intermetallic V₆FeIr (Pm3̄, No. 200); DFT-r2SCAN; highest magnetic moment on any atom 1.97 μB; net magnetization 0.00 T; absolute value of the spin polarization at E_F 0.0 %; energy by which FM order is favored over the best competing order -70 meV per magnetic atom
intermetallic Ni₂RuBe₂ (I4/mmm, No. 139); DFT-r2SCAN; square root of the Fermi-surface average of v_F² 4.45 10⁵ m/s